Computed values

At the rev-vdW-DF2 level, Rh(acac)(cod) adsorbed on Rh(111) precovered with 5.1 O per nm² (1.57 nm² cell, acac: acetylacetonate, cod: 1,5-cyclooctadiene) shows a shortest bond from adsorbate Rh to surface Rh of 2.90 Å, a shortest bond from adsorbate C to surface Rh of 2.18 Å, a shortest bond from adsorbate O to surface Rh of 2.08 Å, a longest C-C bond length within the adsorbate of 1.54 Å, a longest Rh-O bond length within the adsorbate of 2.22 Å and a C-O bond length within the adsorbate of 1.36 Å.